LDA gives PdAg2 (P-3m1) a density of states within about 0.2 eV of the Fermi level of 0.382 states/eV per atom. PET-MAD-S 1.6 (machine-learned potential) predicts that CuAl2-type NiTa2 (+3% biaxial strain in the (001) plane) has a lowest optical phonon at the zone centre (negative if imaginary) of 95.41 cm⁻¹. PBEsol predicts that Hg2LiBSe4 (I-4, #82) (+3% biaxial strain in the (001) plane) has a volume of 23.0 Å³/atom. vdW-DF-cx predicts that SnHgS2 (P63mc, #186) has a theoretical band gap of 0.33 eV. HSE06 gives Nb2TiCN2 (I4/mmm, #139) an energy of formation of -1.15 eV/atom. PBEsol predicts that Ga2CuAuTeSe3 (Cm, #8) has a shear modulus (Hill average) of 22.20 GPa, a Young's modulus (Hill average) of 59.72 GPa, a highest zone-centre vibration of the computed cell of 241.2 cm⁻¹, an energy of mixing from AuCuGa2Te4 and AuCuGa2Se4 in the I-42m structure of 9.538 meV/atom, a Poisson's ratio (Hill average) of 0.345 and a longitudinal speed of sound in a polycrystal of 3.771 km/s. vdW-DF gives AlIrZrMg (F-43m, #216) a volume of 17.3 Å³/atom. SG4 gives AgBSSe (I212121, #24) a mean electronic relative permittivity of 8.785 and a long-wavelength refractive index (mean over directions) of 2.964.